| Formula | Case | Theory | Remark | Result |
|---|---|---|---|---|
| Ti_i in amorphous TiN | relaxed from the largest voids, site-averaged | DFT (r2SCAN) | this method missed its lab check; a learned potential made the glass; single hops understate the barrier to diffusion | energy barrier of the most facile single hop 1.92 eV; solution energy at the transition state of the lowest-barrier hop (bulk Ti reference) 0.97 eV |
| the reaction HI* → H* + I* on Si-terminated IrSi(011) (axes b < a < c) | - | r2SCAN+rVV10//rev-vdW-DF2 | not checked against measurements | surface reaction energy ΔE, each adsorbate in its own cell -1.63 eV |